DFT results

PET-MAD-S 1.6 (machine-learned potential) predicts that SrSnNCl (No. 160) has an elastic modulus C44 of 6.08 GPa, an isotropic Poisson ratio (VRH) of 0.378, a polycrystalline longitudinal sound velocity of 2.692 km s⁻¹, a transverse wave speed cT in a polycrystalline solid of 1.191 km s⁻¹ and a Debye temperature ΘD from the average sound velocity of 139.6 K. PET-OMat-S (machine-learned potential) gives Hg3S2Se (I-4m2) an elastic modulus C44 of 23.63 GPa, an isotropic Poisson ratio (VRH) of 0.345, a polycrystalline longitudinal sound velocity of 3.045 km s⁻¹, a transverse wave speed cT in a polycrystalline solid of 1.482 km s⁻¹ and a Debye temperature ΘD from the average sound velocity of 162.8 K. Stillinger-Weber (force field) gives Cd2HgS3 (No. 156) an elastic modulus C44 of 32.02 GPa, an isotropic Poisson ratio (VRH) of 0.266, a polycrystalline longitudinal sound velocity of 4.366 km s⁻¹, a transverse wave speed cT in a polycrystalline solid of 2.464 km s⁻¹ and a Debye temperature ΘD from the average sound velocity of 279.3 K. PET-OMAD-S (machine-learned potential) predicts that Sc3Al2GaN6 (No. 146) has an elastic modulus C44 of 66.14 GPa, an isotropic Poisson ratio (VRH) of 0.323, a polycrystalline longitudinal sound velocity of 8.003 km s⁻¹, a transverse wave speed cT in a polycrystalline solid of 4.094 km s⁻¹ and a Debye temperature ΘD from the average sound velocity of 589.6 K. MACE-MPA-0 (machine-learned potential) predicts that Cu2BaGeO4 (No. 164) has an elastic modulus C44 of 7.06 GPa. EAM (force field) predicts that W4Ti (No. 166) has an elastic modulus C44 of 117.4 GPa, an isotropic Poisson ratio (VRH) of 0.275, a polycrystalline longitudinal sound velocity of 5.050 km s⁻¹, a transverse wave speed cT in a polycrystalline solid of 2.812 km s⁻¹ and a Debye temperature ΘD from the average sound velocity of 368.1 K. MACE-MPA-0 (machine-learned potential) gives Sc2TiBiO6 (No. 146) an elastic modulus C44 of 49.39 GPa. Stillinger-Weber (force field) gives Cd6S4SeTe (No. 156) an elastic modulus C44 of 31.72 GPa. vdW-DF-cx predicts that LiRhIn2 (No. 225) has an elastic modulus C44 of 66.77 GPa, an isotropic Poisson ratio (VRH) of 0.321, a polycrystalline longitudinal sound velocity of 4.189 km s⁻¹, a transverse wave speed cT in a polycrystalline solid of 2.150 km s⁻¹ and a Debye temperature ΘD from the average sound velocity of 278.4 K. DFT-PBEsol predicts that Cu has an elastic modulus C44 of 92.27 GPa, an isotropic Poisson ratio (VRH) of 0.341, a polycrystalline longitudinal sound velocity of 5.125 km s⁻¹, a transverse wave speed cT in a polycrystalline solid of 2.516 km s⁻¹ and a Debye temperature ΘD from the average sound velocity of 374.4 K. Experiment gives Cu (Fm-3m) a C44 of 75 GPa (cubic, single crystal, 298 K), a Poisson's ratio of 0.35 (fcc, 293 K), a longitudinal speed of sound of 4760 m/s (fcc), a transverse speed of sound of 2243 m/s, or 2.243 km/s (polycrystal, unstressed, polarized parallel to later stress axis, EMAR) and a Debye temperature of 315 K (3-layer polytype, calorimetric, Debye curve fitted where Cm = half of 3R). rVV10 predicts that B2NP (P-6m2) (remark: doubtful) has an elastic modulus C44 of 6.86 GPa and an isotropic Poisson ratio (VRH) of 0.308. PET-OMat-S (machine-learned potential) predicts that AgNiSb2 (P-3m1) has an elastic modulus C44 of 30.77 GPa, an isotropic Poisson ratio (VRH) of 0.343, a polycrystalline longitudinal sound velocity of 3.824 km s⁻¹, a transverse wave speed cT in a polycrystalline solid of 1.869 km s⁻¹ and a Debye temperature ΘD from the average sound velocity of 227.0 K. MACE-MPA-0 (machine-learned potential) gives Sn2CGe (P-4m2) an elastic modulus C44 of 34.03 GPa, an isotropic Poisson ratio (VRH) of 0.346, a calculated Vickers hardness (empirical relation) of 4.029 GPa, a polycrystalline longitudinal sound velocity of 4.340 km s⁻¹, a transverse wave speed cT in a polycrystalline solid of 2.107 km s⁻¹ and a Debye temperature ΘD from the average sound velocity of 250.6 K. DFT-PBEsol gives Ga4PAsSb2 (No. 156) (constrained to the In4PAsSb2 lattice) (remark: doubtful) an elastic modulus C44 of 22.89 GPa, an isotropic Poisson ratio (VRH) of 0.053, a polycrystalline longitudinal sound velocity of 3.383 km s⁻¹, a transverse wave speed cT in a polycrystalline solid of 2.325 km s⁻¹ and a Debye temperature ΘD from the average sound velocity of 240.8 K. GFN1-xTB (tight binding) predicts that C3GeSi6 (No. 160) has an elastic modulus C44 of 53.93 GPa. PET-OMat-S (machine-learned potential) gives Co4NiSi10 (I4/m) an elastic modulus C44 of 76.62 GPa. PET-OMat-S (machine-learned potential) gives RuCo2Si6 (No. 139) an elastic modulus C44 of 81.17 GPa, an isotropic Poisson ratio (VRH) of 0.337, a polycrystalline longitudinal sound velocity of 6.705 km s⁻¹, a transverse wave speed cT in a polycrystalline solid of 3.321 km s⁻¹ and a Debye temperature ΘD from the average sound velocity of 464.3 K. GFN1-xTB (tight binding) gives CGeSi14 (No. 115) an elastic modulus C44 of 61.14 GPa, an isotropic Poisson ratio (VRH) of 0.279, a calculated Vickers hardness (empirical relation) of 7.234 GPa, a polycrystalline longitudinal sound velocity of 8.032 km s⁻¹, a transverse wave speed cT in a polycrystalline solid of 4.444 km s⁻¹ and a Debye temperature ΘD from the average sound velocity of 539.1 K. DFT-PBEsol predicts that half-Heusler HfPtGe has an elastic modulus C44 of 83.11 GPa, an isotropic Poisson ratio (VRH) of 0.322, a polycrystalline longitudinal sound velocity of 4.405 km s⁻¹, a transverse wave speed cT in a polycrystalline solid of 2.255 km s⁻¹ and a Debye temperature ΘD from the average sound velocity of 282.0 K. PET-OMat-S (machine-learned potential) gives Ca4Sc2Mn2O11 (No. 123) (remark: not the ground state) an elastic modulus C44 of 41.21 GPa. PET-OMat-S (machine-learned potential) predicts that Sn2GeSi (No. 115) has an elastic modulus C44 of 39.35 GPa, an isotropic Poisson ratio (VRH) of 0.233, a calculated Vickers hardness (empirical relation) of 4.679 GPa, a polycrystalline longitudinal sound velocity of 4.290 km s⁻¹, a transverse wave speed cT in a polycrystalline solid of 2.530 km s⁻¹ and a Debye temperature ΘD from the average sound velocity of 271.7 K. PET-OMAD-S (machine-learned potential) predicts that Mg5S4Se (No. 160) has an elastic modulus C44 of 13.59 GPa. PET-OMat-S+D3(BJ) (machine-learned potential) predicts that In2GaAlAs4 (P-4m2) has an elastic modulus C44 of 39.51 GPa, an isotropic Poisson ratio (VRH) of 0.291, a calculated Vickers hardness (empirical relation) of 4.499 GPa, a polycrystalline longitudinal sound velocity of 4.463 km s⁻¹, a transverse wave speed cT in a polycrystalline solid of 2.421 km s⁻¹ and a Debye temperature ΘD from the average sound velocity of 273.0 K. PET-OMat-S (machine-learned potential) gives HfTaAlC (No. 164) an elastic modulus C44 of 112.6 GPa, an isotropic Poisson ratio (VRH) of 0.226, a polycrystalline longitudinal sound velocity of 5.254 km s⁻¹, a transverse wave speed cT in a polycrystalline solid of 3.124 km s⁻¹ and a Debye temperature ΘD from the average sound velocity of 412.5 K.